Simulation summary

| formula | method | energy relative to the initial configuration [eV] |
|---|---|---|
| Si: silicon with 3 Ag and 1 H added, structure fe2a3a | r2SCAN | -2.05 |
| SiO2: α-quartz with 1 N and 3 H added, in charge state +1, structure 0f9bcb | r2SCAN | -6.92 |
| HfO2: polar orthorhombic HfO2 with 1 F, 1 Si and 1 H added, and 1 Hf removed, in charge state +2, structure e9a0df | PBEsol | -0.89 |